Simulation summary

According to PBEsol, the band of the antisymmetric N-H stretch of NH2 bonded to Hf (one mode per cell) at the reacting site after the step O-HfI3* + NH3 → O-HfI2(NH2)* + HI (earlier: HfI4 binds at O-H and loses I as HI) on α-cristobalite SiO2(101) surface with 4.9 single silanol groups per nm² (1.6 nm² cell) (remark: another conformer than in r2SCAN+rVV10; the product may have lower forms) has an average length of the stretching bonds of 1.025 Å.